Simulation summary

| Crystal | Space group | System | Method | Remark | Result |
|---|---|---|---|---|---|
| Pd2AuBi | Fm-3m | - | r²SCAN | - | near-Fermi-level density of states (DOS, window half-width ≈ 0.2 eV) 0.339 states/eV per atom; avg. Fermi velocity vF 8.557 10⁵ m/s |
| Pb2C | Imma, no. 74 | - | GGA-PBEsol | - | near-Fermi-level density of states (DOS, window half-width ≈ 0.2 eV) 0.424 states/eV per atom |
| Ni2GeNb | Pmmn, no. 59 | - | LDA | - | near-Fermi-level density of states (DOS, window half-width ≈ 0.2 eV) 0.915 states/eV per atom |
| SrNbO3 | Cmcm, no. 63 | - | GGA-PBEsol | - | near-Fermi-level density of states (DOS, window half-width ≈ 0.2 eV) 0.340 states/eV per atom; energy difference ΔE with respect to the Pm-3m phase 125.8 meV/atom |
| ScNbTe4 | P-6m2 | - | r²SCAN+SOC | - | near-Fermi-level density of states (DOS, window half-width ≈ 0.2 eV) 0.900 states/eV per atom |
| CaSn | Cmcm | - | LDA | - | near-Fermi-level density of states (DOS, window half-width ≈ 0.2 eV) 0.475 states/eV per atom; avg. Fermi velocity vF 4.510 10⁵ m/s |
| Ni3CuSn2 | P-6m2, no. 187 | - | AM05 | - | near-Fermi-level density of states (DOS, window half-width ≈ 0.2 eV) 0.438 states/eV per atom |
| AgGaSSe | Pm, no. 6 | (010) biaxial strain, ε = -0.75% | LDA | doubtful | near-Fermi-level density of states (DOS, window half-width ≈ 0.2 eV) 0.355 states/eV per atom |
| ZrNb2N3 | P-3m1, no. 164 | - | r²SCAN | - | near-Fermi-level density of states (DOS, window half-width ≈ 0.2 eV) 0.413 states/eV per atom |
| FeBr2 | - | two-dimensional structure | GGA-PBEsol | - | near-Fermi-level density of states (DOS, window half-width ≈ 0.2 eV) 0.851 states/eV per atom; DOS spin polarization near EF -100 %; mean in-plane stiffness (2D Young's modulus) 38.86 N/m; maximum site-projected spin moment 3.450 Bohr magnetons |
| MoMnNi2 | P4/mmm | - | WC | not the ground state | near-Fermi-level density of states (DOS, window half-width ≈ 0.2 eV) 0.885 states/eV per atom; DOS spin polarization near EF -19.33 %; maximum site-projected spin moment 3.045 Bohr magnetons |
| Pd | Fm-3m | at 1.5 GPa | GGA-PBEsol | - | near-Fermi-level density of states (DOS, window half-width ≈ 0.2 eV) 2.124 states/eV per atom; avg. Fermi velocity vF 3.001 10⁵ m/s |
| RuIr | P4/mmm, no. 123 | applied [001]–[110] shear of +1.5% | GGA-PBEsol | - | near-Fermi-level density of states (DOS, window half-width ≈ 0.2 eV) 0.885 states/eV per atom; avg. Fermi velocity vF 6.937 10⁵ m/s; strain energy 2.950 meV/atom; τ 4.561 GPa |
| TiW | P2_1/m, no. 11 | (001) biaxial strain, ε = +1% | r²SCAN | - | near-Fermi-level density of states (DOS, window half-width ≈ 0.2 eV) 1.079 states/eV per atom; avg. Fermi velocity vF 3.473 10⁵ m/s; strain energy 2.389 meV/atom; average in-plane normal stress (+ tensile, − compressive) 2.479 GPa |
| CoZnOTe | R3m, no. 160 | +1% biaxial strain parallel to (0001), zero out-of-plane strain | optB86b-vdW | - | near-Fermi-level density of states (DOS, window half-width ≈ 0.2 eV) 0.522 states/eV per atom; avg. Fermi velocity vF 2.313 10⁵ m/s |
| Pd2GeSi | Pmc2_1, no. 26 | - | revTPSS | doubtful | near-Fermi-level density of states (DOS, window half-width ≈ 0.2 eV) 0.243 states/eV per atom |
| RuCuAl2 | Cmme | -1.2% uniaxial strain along [100] | GGA-PBEsol | - | near-Fermi-level density of states (DOS, window half-width ≈ 0.2 eV) 0.458 states/eV per atom; strain energy 1.865 meV/atom; stress along the uniaxial loading direction (positive for tension) -4.018 GPa |
| TiNbN2 | P-6m2 | +3% uniaxial strain along [0001], other dimensions held | LDA | - | near-Fermi-level density of states (DOS, window half-width ≈ 0.2 eV) 0.442 states/eV per atom; avg. Fermi velocity vF 3.604 10⁵ m/s |
| MnFePt2Ni4 | Pmm2, no. 25 | - | GGA-PBE | - | near-Fermi-level density of states (DOS, window half-width ≈ 0.2 eV) 0.699 states/eV per atom; DOS spin polarization near EF -33.11 %; maximum site-projected spin moment 3.561 Bohr magnetons |
| B2 ScRu | Pm-3m, no. 221 | (111) biaxial strain, ε = +2% | LDA | - | near-Fermi-level density of states (DOS, window half-width ≈ 0.2 eV) 0.920 states/eV per atom; avg. Fermi velocity vF 5.123 10⁵ m/s; strain energy 9.057 meV/atom; average in-plane normal stress (+ tensile, − compressive) 4.368 GPa |
| GePb4 | R-3m | - | PBE+SOC | - | near-Fermi-level density of states (DOS, window half-width ≈ 0.2 eV) 0.195 states/eV per atom |
| TaNiAl2 | I4/mmm | at 4.5 GPa | GGA-PBE | - | near-Fermi-level density of states (DOS, window half-width ≈ 0.2 eV) 0.826 states/eV per atom; avg. Fermi velocity vF 2.659 10⁵ m/s |
| TaSnS2Se2 | P-6m2, no. 187 | - | GGA-PBEsol | - | near-Fermi-level density of states (DOS, window half-width ≈ 0.2 eV) 0.416 states/eV per atom |
| WCo | R-3m, no. 166 | - | GGA-PBE | - | near-Fermi-level density of states (DOS, window half-width ≈ 0.2 eV) 1.089 states/eV per atom; avg. Fermi velocity vF 4.271 10⁵ m/s; DOS spin polarization near EF -12.40 %; maximum site-projected spin moment 0.532 Bohr magnetons |
| SnSiGe2 | P3m1 | +3% uniaxial strain along [11-20] | LDA+SOC | - | near-Fermi-level density of states (DOS, window half-width ≈ 0.2 eV) 0.077 states/eV per atom |
| C15 TaV2 | Fd-3m, no. 227 | - | RPBE | - | near-Fermi-level density of states (DOS, window half-width ≈ 0.2 eV) 1.417 states/eV per atom |
| Mn2TlS2 | I4/mmm | - | LDA | - | near-Fermi-level density of states (DOS, window half-width ≈ 0.2 eV) 0.855 states/eV per atom; DOS spin polarization near EF -23.56 %; maximum site-projected spin moment 0.481 Bohr magnetons |
| NiCu3 | Pm-3m | - | GGA-PBEsol | - | near-Fermi-level density of states (DOS, window half-width ≈ 0.2 eV) 0.551 states/eV per atom; avg. Fermi velocity vF 4.334 10⁵ m/s |
| Zr2CN | R-3m, no. 166 | (0001) biaxial strain, ε = -1.5% | GGA-PBE | - | near-Fermi-level density of states (DOS, window half-width ≈ 0.2 eV) 0.254 states/eV per atom; avg. Fermi velocity vF 8.122 10⁵ m/s |
| TiTaC2 | R-3m | +3% biaxial strain in the (0001) plane | GGA-PBE | - | near-Fermi-level density of states (DOS, window half-width ≈ 0.2 eV) 0.305 states/eV per atom; avg. Fermi velocity vF 6.370 10⁵ m/s |
| Pt4CoAl3 | P3m1 | - | GGA-PBEsol | - | near-Fermi-level density of states (DOS, window half-width ≈ 0.2 eV) 0.645 states/eV per atom; DOS spin polarization near EF -26.68 %; maximum site-projected spin moment 1.126 Bohr magnetons |
| CoCuGe2 | Pmn2_1, no. 31 | - | r²SCAN | - | near-Fermi-level density of states (DOS, window half-width ≈ 0.2 eV) 0.366 states/eV per atom |